DFT results

Formula & Symmetry & Method & Remark & Formation energy [eV atom⁻¹] \\
\hline
ZnGa$_2$Po$_3$Te & Cm & DFT (LDA) & doubtful: it includes the strain energy of another functional's geometry & -0.12 \\
NaGeBiTe3 & P3m1 & DFT-PBEsol & - & -0.36 \\
U$_2$OsAl$_3$ & P6$_3$/mmc & DFT-HSE06 & doubtful: it includes the strain energy of another functional's geometry & -0.53 \\
Cu$_2$C$_3$S$_3$ & P$\bar{1}$ & vdW-DF3-opt2 & doubtful: it includes the strain energy of another functional's geometry & -0.01 \\
Zr$_3$RhCu$_2$Al$_3$ & P$\bar{6}$2m & MS-PBEl & doubtful: it includes the strain energy of another functional's geometry & -0.64 \\
Mg$_2$PtAg$_3$O$_6$ & C2/m & MACE-MPA-0 (machine-learned potential) & - & -1.25 \\
LaBiO$_4$ & C2/c & DFT-PBEsol & - & -2.08 \\
CuAl$_2$Se$_3$I & Cm & mBEEF & doubtful: it includes the strain energy of another functional's geometry & -0.78 \\
Sn$_3$Ge$_3$S$_4$Te$_2$ & Cm & AM05 & doubtful: it includes the strain energy of another functional's geometry & -0.32 \\
Al2Ga2PAs2Sb & P1 & DFT-HSE06 & - & -0.46 \\
Y5Ga4 & C2/m & DFT-r2SCAN & - & -0.69 \\
Hf$_2$ZrCoCu$_2$Al$_3$ & Amm2 & PET-OMat-S (machine-learned potential) & - & -0.47 \\
Na$_4$MoN$_2$O$_2$ & P$\bar{1}$ & DFT-PBEsol & - & -1.14 \\
MgCuHfO$_4$ & Imma & DFT-r2SCAN & - & -2.60 \\
HfTi$_3$Cr$_2$Si$_4$ & Amm2 & DFT-HSE06 & - & -0.47 \\
WReS$_3$Se & Cm & r2SCAN+D3(BJ) & - & -0.62 \\